DFT results

* CsFeF4 (P4/nmm): r²SCAN linear response magnon bandwidth by linear response 49 meV, Curie-Weiss temperature by linear response -428 K, magnon speed by linear response 20.6 km/s; vs expt.: CsFeF4 (α): Curie-Weiss temperature = -390 K (high-temperature fit)
* potassium iron sulfide (KFeS2) (C2/c): r²SCAN linear response magnon bandwidth by linear response 237 meV, Curie-Weiss temperature by linear response -2307 K, magnon speed by linear response 97.9 km/s
* copper iron sulfide (CuFe2S3) (Cc): r²SCAN linear response magnon bandwidth by linear response 229 meV, Curie-Weiss temperature by linear response -794 K, magnon speed by linear response 60.7 km/s
* titanium vanadium oxide (TiVO3) (R-3): r²SCAN linear response magnon bandwidth by linear response 183 meV, Curie-Weiss temperature by linear response -932 K, magnon speed by linear response 59.1 km/s, mean-field Néel temperature by linear response 904 K
* nickel chromium oxide (NiCrO3) (P-1): r²SCAN linear response magnon bandwidth by linear response 143 meV, Curie-Weiss temperature by linear response -113 K, magnon speed by linear response 27.3 km/s; vs expt.: NiCrO3 (corundum, R-3c): Curie-Weiss temperature = -870 K (powder, high-temperature Curie-Weiss fit, magnetic susceptibility)
* lithium cobalt fluoride (LiCoF4) (P21/c): r²SCAN linear response magnon bandwidth by linear response 38 meV
* BaOs2O6 (Fm-3m): r²SCAN linear response magnon bandwidth by linear response 304 meV, Curie-Weiss temperature by linear response -631 K, magnon speed by linear response 93.8 km/s
* ordered W0.5Mo0.5Cl3 (P312): r²SCAN linear response magnon bandwidth by linear response 96 meV, Curie-Weiss temperature by linear response -489 K, magnon speed by linear response 36.8 km/s
* barium titanium technetium oxide (Ba3TiTc2O9) (P4/mmm): r²SCAN linear response magnon bandwidth by linear response 246 meV, Curie-Weiss temperature by linear response -999 K, magnon speed by linear response 93.6 km/s
* Rb2NiPdF6 (P4/mmm): r²SCAN linear response magnon bandwidth by linear response 335 meV, Curie-Weiss temperature by linear response -626 K, magnon speed by linear response 68.7 km/s, mean-field Néel temperature by linear response 856 K
* potassium cobalt sulfide (KCoS2) (I-42d): r²SCAN linear response magnon bandwidth by linear response 126 meV, Curie-Weiss temperature by linear response -796 K, magnon speed by linear response 56.7 km/s, mean-field Néel temperature by linear response 463 K
* rubidium iron oxide (RbFeO2) (Ima2): r²SCAN linear response magnon bandwidth by linear response 185 meV, Curie-Weiss temperature by linear response -1519 K, magnon speed by linear response 59.6 km/s